crystal & space group & functional & distance to the next valence band [eV] \\
\hline
WMo3Se2S6 & P-6m2 & r2SCAN+rVV10 & 0.06 \\
SrLa2Te4 & Cmcm & r2SCAN+rVV10 & 0.09 \\